Computed values

At the EV93 level, BaCa3Se4 [P4/mmm, #123] shows a hole effective mass (harmonic mean over directions) of 0.487 m_e.
At the DFT-HSE06 level, a neutral oxygen interstitial (O_i) in sodium orthotitanate [P-1, #2] (36-site supercell, all Δμ = 0 relative to the elemental phases) (remark: doubtful: it includes the strain energy of another functional's geometry) shows an energy of formation of 0.31 eV.
According to PET-OMat-S (machine-learned potential), Sr4Mg3Zn2 [C2/m] has a lowest ω_opt(Γ) (< 0 if imaginary) of 53.78 cm^-1.
According to DFT-PBEsol, the (11-20) surface of LuSF [R-3m] (7.8 Å film) has a surface energy σ of 0.77 J/m^2.
According to PET-OMat-S (machine-learned potential), Mg2Pd4AuBi [R-3m, #166] has a V/N of 17.6 Å^3/atom.
At the optB86b-vdW level, PdCu3Ag5 [Imm2, #44] shows a density of states within about 0.4 eV of the Fermi energy of 0.272 states/eV per atom.
At the DFT-r2SCAN level, the neutral nitrogen vacancy (V_N) (next to 1 Al and 3 Ga) in InGa6AlN8 [F-43m, #216] (32-site supercell, all Δμ = 0 relative to the elemental phases) shows an energy of formation of 4.58 eV.
At the DFT-r2SCAN level, Sc2Fe3Ir [R-3m, #166] shows a density of states within about 0.4 eV of the Fermi energy of 0.487 states/eV per atom, a spin polarization around the Fermi energy of -16.22 % and a maximum site-projected spin moment of 2.744 μB.
At the PET-OMat-S (machine-learned potential) level, the (11-20) surface of HfTaSi2C4 [P3m1] (8.1 Å film) shows a surface energy σ of 1.57 J/m^2.
At the DFT-PBEsol level, the Ba2MgAs2 (100) surface [Cmc2_1, #36] (4.5-Å-thick slab) shows a VBM depth below vacuum of 2.55 eV.
According to PBEsol+D3(BJ), Ba substituting for Rb in vacancy-ordered double perovskite Rb2SnCl6 [Fm-3m] (1 in 8) has a calculated electronic gap between occupied and empty levels of 0.000 eV.
According to DFT-HSE06, palladium incorporated on the nickel sublattice (Pd_Ni) in W2RuNi [P4/mmm, #123] (1 of 8 replaced) has a substitution energy E_sub of -0.04 eV.